| formula | symmetry | case | functional | remark | result |
|---|---|---|---|---|---|
| α-cristobalite SiO2(101) with 2.4 OSiMe3 and 2.4 OH per nm² | - | S atom (in F3S; bonded to 3 F, and to C of the surface) of reacted SF4 (split into CH3F3S (with CH3 from the slab, with no bond to the surface) and F (on Si)), coverage 0.61 per nm² | PBEsol ΔSCF on r2SCAN+rVV10 geometries | not checked against measurements; one of several forms of this termination; other products may be lower | shift in S 2p3/2 core ionisation energy relative to sulfur attached to 4 F in SF4 gas -3.95 eV |
| otherwise H-covered Ge(001)-2×1 | - | reaction Ga(C2H5)3(g) → Ga(C2H5)2* + C2H5* (dissociative adsorption) at the two atoms of one dimer (bare Ge and bare Ge), 2.56 nm² cell | HSE06-D3(BJ)//r2SCAN+rVV10 with a ωB97M-V cluster correction | r2SCAN+rVV10 missed its lab check on barriers | energy barrier measured from the adsorbed state 0.73 eV; apparent activation energy (TS relative to the separated reactants) -0.27 eV; activation energy for the back reaction 2.35 eV; overall energy barrier (largest rise from any state to a later one) 0.73 eV |
| a-Al2O3 on a-SiO2 | - | O atom (bonded to 2 Si at 1.61 to 1.62 Å with an angle of 122°; 3.4 Å from the defect's centre; 1.7 Å into the amorphous SiO2 from the interface) at interstitial H (charge -1; 3.8 Å into the amorphous SiO2 from the interface) in a stack | HSE06 ΔSCF | atoms' shifts narrowly missed their lab check; one small model of the interface; atoms move off their sites; includes this model's interface dipole; not converged with the cell's size | core-level shift (CLS) of O 1s from its mean binding energy inside the pristine (defect-free) amorphous Al2O3 -0.46 eV |
| hexagonal Ru (elemental ruthenium) | P6_3/mmc | in shear on (11-22) along [-1-123], other stresses relaxed | r2SCAN | past the first instability in r2SCAN | ΔV/V_0 at shear strain γ = 10.5% 0.5 %; ΔV/V_0 at shear strain γ = 12.2% 0.8 %; ΔV/V_0 at shear strain γ = 14% 1.0 %; ΔV/V_0 at shear strain γ = 15.1% 1.2 %; ΔV/V_0 at shear strain γ = 16.3% 1.4 %; ΔV/V_0 at shear strain γ = 17.5% 1.6 % |
| amorphous Ga2O3 | - | interstitial H (charge 0; as unbonded H; nearest metals Ga at 2.6 Å, Ga at 2.9 Å, Ga at 2.9 Å, Ga at 2.9 Å and Ga at 3.0 Å) | HSE06 | not checked against measurements; a learned potential made the glass; the structure isn't a minimum in HSE06 | energy of this form relative to the mean of the charge states either side, positive when it is never stable, counting only the hydride at -1 2.05 eV |
| AlAs:C (F-43m, [C] = 1.4×10²¹ cm⁻³, 6.25% of the Al sublattice) | - | periodic array of neutral dopants, at the undoped r2SCAN lattice, no spin-orbit coupling | LAK on r2SCAN geometries | not checked against measurements | conduction electron group velocity as a fraction of the undoped band's at the filling level for one electron per dopant atom, corrected for folding by the dopant superlattice 0.95; Bloch spectral weight of the unfolded CB where E_F would lie if each dopant donated one electron 63 %; C-derived fraction of the conduction band (CB) at the nominal Fermi level for one electron per impurity 17 %; projected weight of the undoped conduction band on the atom to be replaced, at the level one electron per dopant would reach 4.0 % |
| gaseous TeCl(NiPr2) | - | name: chloro(diisopropylamido)tellurium | r2SCAN-D4//ωB97X-D3(BJ) | not checked against measurements; the ion is at best metastable | AIE 7.34 eV |
| a shorted capacitor of polar (Pca21) Hf0.5Zr0.5O2 (001) between W(110) electrodes | - | 8 cation planes thick, ordered alloy, bcc W strained to fit the film, abrupt single-domain model, polarization counted from cubic fluorite, with 1/2 H added for each outermost cation at its top interface, at the bottom electrode | r2SCAN+rVV10 | this method missed its lab check; includes any change in the interface's bonding | switching-induced shift of the electron injection barrier (P away from minus toward the electrode) -0.49 eV; λ_eff -0.038 Å |
| F-43m AlSb containing 5.4×10²⁰ cm⁻³ of Cd_Al defects (3.12% of Al sites) | - | periodic array of neutral dopants, at the undoped r2SCAN+rVV10 lattice, no spin-orbit coupling | TASK on r2SCAN geometries | the same calculation in HSE06 missed its lab check | calculated energy gap change of the dopant-free host with an equal number of holes in a homogeneous neutralizing background 0.019 eV; Drude effective mass of the pure host with as many valence-band holes on a homogeneous negative background 0.410 mₑ; unscreened ħω_p (undoped host, same hole concentration in jellium) 1.34 eV |
| Mg_W in a-W36Si14N50 | - | mean over sites | r2SCAN | not checked against measurements; a learned potential made the glass; the glass settled further at some sites; sites were chosen for an easy hop of the host's atom | activation barrier for a jump into an adjacent vacant W site 0.90 eV |
| *N2H4 → *NH2NH + *H on N(CH3)2*-precovered Mo(321), 3.6 N(CH3)2* nm⁻² | - | 1.11 nm² cell | optB88-vdW//rev-vdW-DF2 | not checked against measurements | surface reaction energy ΔE, each adsorbate in its own cell -1.43 eV |
| bare (111)-oriented Ir | - | band of the antisymmetric N-C stretch of CH3 bonded to N (mixed with the rock of CH3 bonded to N; the 3rd highest in wavenumber of 3 such; 3 modes per cell) at the reacting site after the step Ti(NMe2)4 → Ti(NMe2)3* + NMe2*, 1.0 nm² cell | r2SCAN+rVV10 | such values missed their lab check in r2SCAN+rVV10; the product may have lower forms | harmonic freq. (intensity-weighted avg.) 1025 cm-1; harmonic wavenumber ν̃ of the deuterated analogue (D instead of H) 806 cm-1 |